Calculated properties

a free-standing (011) film of 8 cation layers cut from polar orthorhombic (Pca21) Hf0.5Zr0.5O2, polar axis c, Hf and Zr in alternate planes, with 3 HCl taken up on each face per 37 Å² cell
functional: r2SCAN on r2SCAN+rVV10 geometries
remark: not checked against measurements; it may have no barrier to the lower form; some molecules are loosely bound and turn easily; sensitive to the arrangement of H; only metastable
vacuum level on the side the polarization points toward minus that on the opposite side: -0.62 eV

EtOH adsorbed on GaAs(100)-(2×2), ending in As-S pairs, coverage 0.78 per nm², intact
functional: HSE06-D3//r2SCAN+rVV10
remark: not checked against measurements
energy of adsorption, negative when adsorption is favorable: -0.62 eV

the second transition state in the aqueous cleavage of the Sc-N bond of Sc(OH)2(H2O)-NHSc(OH)2(H2O) (a cluster model of ScN) by HF2⁻, 3 further explicit waters, etchant at 1 mol/L, a path on which the metal first binds the new group; at this point: Sc-F forms and Sc-O breaks
functional: ωB97M-V/SMD//B3LYP-D4
Wiberg bond order between the central Sc and the leaving N: 0.47
IAO partial charge of the central Sc: 1.36 e
IAO charge on the leaving N: -0.98 e
Sc-F WBO (bond being formed): 0.16

beta-Si3N4 (space group P63/m), Tc on Si's site, charge +1, spin 1, about Cs symmetry, nucleus: Si with 4 N at 1.72 to 1.76 Å, 3.23 Å from the atom with the most spin, mean of 2 alike
functional: PBEsol on HSE06 geometries
remark: the isotropic part lacks core polarization
Si-29 contact hyperfine constant: -13.0 MHz
²⁹Si anisotropic hyperfine parameter b (with A∥ = a + 2b): -1.23 MHz

SiBr3CH3 adsorbed at the Si-terminated ZrSi2(021) surface, indexed with c < a < b
functional: rev-vdW-DF2
remark: this method missed its lab check on binding energies
harmonic free energy of adsorption at 10 Pa and 200 °C: 0.78 eV
harmonic free energy of adsorption at 10 Pa and 300 °C: 1.04 eV
harmonic free energy of adsorption at 10 Pa and 400 °C: 1.29 eV

free-standing (110)-cut membrane of rutile-structured SnO2 (P42/mnm) comprising 6 cationic layers, p(2×1), clean surfaces, 1 Ge on Sn sites per 43 Å², dopants in the central layers
functional: PBEsol on r2SCAN+rVV10 geometries
remark: not checked against measurements
solution energy (taking up rutile GeO2 and giving off rutile SnO2): 0.457 eV per Ge
abs. change in face-to-face E_vac offset (doped vs. undoped): 0.07 eV

polar tetragonal (P4mm) BaTiO3(001) slab between the (001) faces of two short-circuited platinum electrodes, BaO-terminated, 17 cation planes thick, fcc Pt electrodes lattice-matched to the film, sharp monodomain model, top interface's terminal cations fully replaced by Pb, P pointing down, away from the top interface
functional: HSE06 band edges on the r2SCAN+rVV10 line-up
remark: this method missed its lab check
Schottky barrier for electrons Φ_Bn (P away from the contact): 1.21 eV
Schottky barrier for electrons Φ_Bn (P toward the contact): 1.53 eV
hole barrier Φ_h at the interface with negative bound polarization charge: 2.13 eV
E_F − E_V at the interface that the polarisation points towards: 1.81 eV

clean alpha-Al2O3 (0001), band of the Mo-O stretch of O bonded to two Al and Mo (mixed with the Al-O stretch of O bonded to two Al and Mo; one mode per cell) at the reacting site after the step MoCl5 → MoCl4* + Cl*, cell covering 1.4 square nanometres
functional: r2SCAN+rVV10
remark: such values missed their lab check in r2SCAN+rVV10; the product may have lower forms
harmonic frequency: 770 1/cm

bare Mo(110), band of the Si-C stretch of CH3 bonded to Si (one mode per cell) at the reacting site after the step SiHMe3 → SiMe3* + H*, 1.1 nm² cell
functional: r2SCAN+rVV10
remark: such values missed their lab check in r2SCAN+rVV10; the product may have lower forms
harmonic frequency: 665 1/cm

reaction Rh(CH2CHCH2)(CO)2* → Rh(CH2CHCH)(CO)2* + H* on Si-terminated MnP-type RhSi(011) (axes b < a < c) precovered with 3.8 N(CH3)2 per nm², 1.58 nm² of surface per periodic cell
functional: harmonic transition-state theory on RPBE//rev-vdW-DF2
remark: may be too fast, as any rise to the separated fragments isn't counted; the reactant is unbound in this method, so this means little
base-10 logarithm of the forward reaction rate constant in s⁻¹ at 200 °C: -3.6
base-10 logarithm of the forward reaction rate constant in s⁻¹ at 300 °C: -0.5
base-10 logarithm of the forward reaction rate constant in s⁻¹ at 400 °C: 1.6

gas-phase ligand exchange Ta((CH3)3CN)(N(CH3)2)3 + SiH2Cl2 → TaH((CH3)3CN)(N(CH3)2)2 + SiHCl2N(CH3)2
functional: transition-state theory with Eckart tunneling on r2SCAN-D4//ωB97X-D3(BJ)
remark: not checked against measurements
log₁₀ of the rate coefficient in cm³ molecule⁻¹ s⁻¹ at 100 °C in the high-pressure limit: -20.1
log₁₀ of the rate coefficient in cm³ molecule⁻¹ s⁻¹ at 200 °C in the high-pressure limit: -19.2
log₁₀ of the rate coefficient in cm³ molecule⁻¹ s⁻¹ at 300 °C in the high-pressure limit: -18.6
log₁₀ of the rate coefficient in cm³ molecule⁻¹ s⁻¹ at 400 °C in the high-pressure limit: -18.2

elementary step SiH3Cl* → SiH2Cl* + H* on the Si termination of tetragonal MoSi2(112) at 8.1 nm⁻² Cl precoverage, 1.24 nm² of surface per periodic cell
functional: rev-vdW-DF2
remark: this method missed its lab check on clean surfaces' barriers; the surface itself rearranges; the layer has a lower arrangement that the search missed; the layer rearranges into a higher form than its reference, and a lower one may exist; may include a further rebuilding of the surface
barrier height from the adsorbed reactant to the transition state: 1.76 eV

indium phosphide (InP), substitutional magnesium impurity at the indium site (Mg_In), net charge -1 e
functional: HSE06 (partly with r2SCAN force constants) + T-matrix
remark: not checked against measurements; the defect's scattering is probably a little low; a charged defect's resonance can depend on the cell's size; the change in the bonds probably reaches beyond the atoms calculated
lowest resonant phonon-scattering frequency, sharp or broad, from the scattering phase shifts: 3.1 THz

indium antimonide (InSb), substitutional calcium impurity at the indium site (Ca_In)
functional: HSE06
remark: an unsure finite-size correction; spin-orbit coupling matters here, and is left out; may be too deep; a charge may not be stable; this method missed its lab check
(-1/0) acceptor level above the valence band: 0.26 eV
(-1/0) acceptor level below the conduction band: 0.10 eV

otherwise pristine AlAs(110) surface, reaction CH3* + H* → CH4(g) (recombinative desorption) at two top atoms that face each other across a trough (Al-CH3 and As-H), calculated in a cell of 1.36 square nanometers
functional: rev-vdW-DF2//r2SCAN+rVV10
remark: not checked against measurements
energy of reaction including desorption of the gaseous product: -0.42 eV
energy change to the adsorbed products, before desorption: -0.59 eV
desorption energy of the gaseous byproduct: 0.17 eV

hydroxylated m-HfO2(001) with 7.6 bridging OH/nm², band of the antisymmetric Hf-O stretch of O bonded to three Hf (the 3rd highest in wavenumber of 3 such; one mode per cell) at the reacting site after the step O-H* + O-HfCl3* → (O)2HfCl2* + HCl (earlier: HfCl4 binds at O-H and loses Cl as HCl; one surface proton had also moved), cell covering 1.1 square nanometres
functional: rev-vdW-DF2
remark: such values missed their lab check in r2SCAN+rVV10; the product may have lower forms; less sure, as it couples to atoms that were held
harmonic frequency: 583 1/cm

the product complex of the gas-phase abstraction Cu(P(CH3)3)(acac) + O → Cu(CH3C(O)CHC(CH2)O)(P(CH3)3) + OH, triplet; acac: acetylacetonate
functional: r2SCAN-D4//ωB97X-D3(BJ)
remark: not checked against measurements
relative enthalpy at 298 K (vs. separated reactants): -268.1 kJ/mol

bare Al(111), surface Al atom (bonded to 5 Al, and to O and C of the adsorbate; 0.4 Å above the adsorbate-free surface's top heavy atom) beside reacted Mo(CO)6 (split into C6MoO5 (on Al) and O (on Al)), coverage 0.91 per nm²
functional: r2SCAN on r2SCAN+rVV10 geometries
remark: other products may be lower
ground-state Bader charge of Al: 1.55 e
QTAIM charge of Al in the presence of the core hole, including the hole's charge: 0.73 e

monoclinic zirconia (space group P2_1/c), substitutional silicon impurity at the zirconium site complexed with a vacant oxygen site (Si_Zr–Va_O), charge -1, spin 1/2, on the O site with 3 Zr at a mean 2.09 Å, about C1 symmetry, nucleus: O with 3 Zr at 2.06 to 2.15 Å, 2.95 Å from the atom with the most spin
functional: HSE06
site-projected net spin of p character (PAW sphere): 0.004 electrons

4H-SiC (space group P63mc), S on C's site next to interstitial N, 4H polytype, charge 0, spin 1/2, on the hexagonal site of C, about C1 symmetry, nucleus: Si with 4 C at 1.88 to 1.89 Å and 1 Si at 2.63 Å, 2.63 Å from the atom with the most spin
functional: HSE06
remark: this charge is never the stable one; the isotropic part lacks core polarization
Si-29 contact hyperfine constant: 4.86 MHz
²⁹Si anisotropic hyperfine parameter b (with A∥ = a + 2b): -2.37 MHz

the aqueous oxidation of the In-P bond of In(OH)2(H2O)-PH2 (a cluster model of InP) by H2O2, no further explicit waters, etchant at 1 mol/L, multistep oxidation
functional: PBE0-D3(BJ)/SMD//B3LYP-D4
remark: this method missed its lab check; B3LYP-D4 and ωB97M-V disagree, so the saddle may be misplaced; the metal has fewer neighbors than in many solids, so may react far more easily than its film; the metal may hold too few waters; ωB97M-V's barriers on metals are below measured ones
maximum Gibbs energy rise from the reactants or any minimum to a later transition state at 25 °C: 113.1 kJ/mol
log10(k_Eyring/s⁻¹) per bond at 25 °C with 1 mol/L etchant: -7.0

alpha-calcium fluoride, substitutional rhenium impurity at the calcium site (Re_Ca)
functional: HSE06
zero-phonon transition energy for electron capture by the q = +2 defect: 4.75 eV
lattice relaxation energy for electron capture by the +2 charge state: 1.45 eV
average phonon energy ⟨ħω⟩ for electron trapping at a defect of charge +2: 61 meV
lower bound on the Huang–Rhys factor S for electron capture in charge state +2: 24.0
classical energy barrier to non-radiative electron capture by the defect in charge state +2: 1.87 eV
vertical emission energy for radiative electron capture by the +2 state: 3.30 eV

ZrCp(NMe2)3 adsorbed on bare Cu(100), coverage 0.99 per nm², intact
functional: vdW-DF2
remark: the same calculation in r2SCAN+rVV10 missed its lab check
energy of adsorption, negative when adsorption is favorable: -0.77 eV

IGZO (InGaZnO4) (space group P2/m), substitutional tungsten impurity at the indium site complexed with the fluorine interstitial (W_In–F_i), Ga and Zn ordered in rows, charge +1, spin 1/2, on the In site with 6 O at a mean 2.19 Å, about Cs symmetry, nucleus: F with 2 In at 2.19 Å, 3 O at 2.21 to 2.46 Å and 1 Ga at 2.33 Å, part of the defect, 3.52 Å from the atom with the most spin
functional: DD-PBE0 on HSE06 geometries
remark: sensitive to the k-mesh
spin density integrated over the atom's Voronoi cell: -0.002 electrons